DFT results

Compound & Case & Theory & Remark & E$_{vac}$ − E$_{CBM}$ [eV] \\
\hline
GeSe & two-dimensional crystal, +1.5% biaxial strain in its plane & RPBE & doubtful: it relaxed to a cell whose proportions differ from the given one's by over 8% & 3.37 \\
MnPS$_{3}$ & two-dimensional crystal, -0.75% biaxial strain in its plane & GGA-PBE & - & 5.17 \\
SnHgSeTe & two-dimensional crystal, +1.5% biaxial strain in its plane & DFT-LDA & doubtful & 4.59 \\
Sb$_{2}$Se$_{2}$Te & two-dimensional crystal & r²SCAN & doubtful & 4.23 \\
WMoS$_{4}$ & two-dimensional crystal, +1.5% uniaxial strain in its plane, at right angles to a shortest lattice vector & HSE & - & 4.18 \\
Sn$_{2}$Ge$_{2}$P$_{2}$IBr & two-dimensional crystal, -0.75% biaxial strain in its plane & GGA-PBEsol & doubtful & 4.34 \\
WMoSe4 & sheet, on the lattice of WMoS4 & HSE06@PBE & - & 3.36 \\
PbO & two-dimensional crystal, on the lattice of SnO & GGA-PBEsol & - & 1.83 \\